Computed values

Within SCAN, vanadium replacing molybdenum in a sheet of MoSe₂ (25% V) is found to have a net spin moment of the cell of 1 μB and a largest spin moment on one atom of 0.761 μB. The neutral selenium vacancy in CdHgSSe in Pmm2 (32-atom cell) was studied in GGA-PBE, where its mean outward shift of the defect site's first shell of neighbours equals -0.117 Å and its largest shift of a host atom equals 0.787 Å. beta-Ga₂Se₃(010) in Cc (11.7 Å film) was studied in SevenNet-0 (machine-learned potential), where its surface energy equals 0.22 J/m2. Within GGA-PBE, α-Pt₂Si(100) (4.0 Å film) is found to have a mean distance to the nearest neighbour of 2.432 Å, a distance between the film's outermost nuclei of 1.985 Å and a shortest distance between two atoms of 2.432 Å. Molybdenum replacing tantalum in ordered Ta₀.₂₅Nb₀.₇₅N in P6̄m2 (1 in 4) was studied in PET-OMat-S (machine-learned potential), where its substitution energy equals 1.30 eV. Measurements on the (001) surface of NaCl (Fm-3m) find a surface energy of 0.3 J/m² ((001) face, extrapolated to 0 K, cleavage or contact angle). Within vdW-DF-cx, the (001) surface of rock-salt NaCl in Fm-3m (8.4 Å film) is found to have a surface energy of 0.30 J/m2. Within DFT-LDA, a freestanding sheet of Mo₄Te₃SSe₄ is found to have a hole mass (harmonic mean over directions) of 0.679 m_e. Within revTPSS, a freestanding sheet of BiScSeTe₂ is found to have an ionization potential of 5.42 eV. MnP-type PdSi(001) (12.2 Å film) was studied in DFT-LDA, where its work function equals 4.71 eV. Within GGA-PBE, a neutral carbon interstitial in Si₄Ge₃C in P4̄3m (32-atom cell) is found to have a density of states within about 0.4 eV of the Fermi level of 0.209 states/eV per atom. AlB₂N₂P(100) in Imm2 (4.0 Å film) was studied in r²SCAN, where its work function equals 4.64 eV. In experiments on SnO (P4/nmm), the ionisation energy is 4.65 eV (film, p-type, measured in air, photoelectron spectroscopy in air). A freestanding sheet of SnO in Pmn2₁ (1 layer) was studied in DFT-LDA, where its ionization potential equals 5.67 eV. YTaO₄(100) in I4̄m2 (8.0 Å film) was studied in GGA-PBE, where its surface energy equals 0.59 J/m2. Sn₂GeSi₁₁C₂ in Cm was studied in MACE-MPA-0 (machine-learned potential), where its volume equals 19.1 Å³/atom. CoTe(101̄0) in P6₃/mmc (13.3 Å film) was studied in GGA-PBE, where its work function equals 4.32 eV. Within r2SCAN+D3(BJ), a freestanding sheet of InS in R3m (4 layers) (remark: doubtful) is found to have an electron affinity of 4.74 eV.